According to PBE0@PBE, Ba2TlPCl2 (space group P-6m2) (-2.25% uniaxial strain along [1-100]) has a calculated min. direct gap of 1.985 eV.
At the mTASK level, Sb4S2Se3Te (space group Pm) shows a calculated min. direct gap of 0.774 eV.
At the HSE06 level, CsNaOsO4 (space group I-4) (+2% uniaxial strain along [001]) shows a calculated min. direct gap of 2.459 eV, a ΔE vs. the undeformed cell of 0.690 meV per atom and a uniaxial stress σ (positive in tension) of 0.350 GPa.
According to M08-HX, zinc monoxide (ZnO) (space group P3m1) (biaxially strained by +2.4% in the (0001) plane) has a calculated min. direct gap of 5.808 eV and a median energy of optical transitions of 14.45 eV. In the lab, unstrained ZnO (P63mc) shows a band gap of 3.4 eV (298 K).
According to GW (G0W0 from r2SCAN), Ag2HgZrS2Te2 (space group C2) has a calculated min. direct gap of 1.303 eV.
According to evGW@r2SCAN, chalcopyrite copper gallium ditelluride (ε = +1% along [110], all other strain components zero) has a calculated min. direct gap of 1.104 eV. Experimentally, CuGaTe2 (I-42d) has a band gap of 1.24 eV (300 K, p-type).
According to OFR2, ZrTeS2 (space group Pm) (biaxially strained by +3% in the (001) plane) has a calculated min. direct gap of 0.518 eV.
At the evGW0@PBEsol level, ruthenium tetraoxide (RuO4) (space group C2/c) (P = 6 GPa) shows a calculated min. direct gap of 4.433 eV.
According to HSE06, LaAlSe2 (space group Cm) (P = 1.5 GPa) (remark: doubtful) has a calculated min. direct gap of 1.041 eV.
According to HSE06, Mg2AlBiO6 (space group R3) (biaxially strained by +1.6% in the (0001) plane) has a calculated min. direct gap of 3.216 eV, a ΔE vs. the undeformed cell of 5.905 meV per atom and a direction-averaged in-plane stress σip (positive for tension) of 5.786 GPa.
At the HSE06 level, K3SbO4 (space group P-43n) shows a calculated min. direct gap of 4.452 eV.
According to WC, Y2CN2O2 (space group P6_3/mmc) has a calculated min. direct gap of 3.969 eV.
At the B3LYP level, BaAgPS4 (space group I-4) shows a calculated min. direct gap of 3.906 eV and a median energy of optical transitions of 7.744 eV.
At the LDA level, Ga4Al2N5P (space group Cm) (at 4 GPa) (remark: doubtful: the gap is so narrow that the bands may be crossed or inverted) shows a calculated min. direct gap of 0.134 eV.
At the HSE06 level, SrPb2N2 (space group P-3m1) shows a calculated min. direct gap of 1.122 eV.
At the HISS level, Pb8Cd2SeS5Te4 (space group Cm) shows a calculated min. direct gap of 1.124 eV.